{"compound": "the first transition state in the aqueous cleavage of the Si-P bond of SiH2(OH)-PH2 (a cluster model of phosphorus-doped silicon) by acid hydrolysis with H3O⁺", "system": "3 further explicit waters, etchant at 1 mol/L, direct path with no adduct; at this point: H transfer", "method": "B3LYP-D4/C-PCM", "interatomic distance r(Si-P) for the bond to the departing group [Å]": 2.288, "modulus of the imaginary frequency ωi [cm⁻¹]": 879}